First-principles data

With r²SCAN, we obtain for PdPt2NiSi4 (Pm) (at 8 GPa) a cell volume per atom of 13.7 Å³ per atom. With GGA-PBE, we obtain for Ni₂GeSi (Pmc2₁) a density of states within about 0.2 eV of the Fermi energy of 0.282 states/eV per atom. With GGA-PBEsol, we obtain for KSrCO3F (P-6m2) (+1.5% uniaxial strain along [0001]) (remark: without LO-TO splitting) a highest Γ-point phonon frequency of 1430 cm-1. With LAK, we obtain for Ca₂TiSnO₆ (P4/mmm) a CBM effective mass of 0.73 m_e.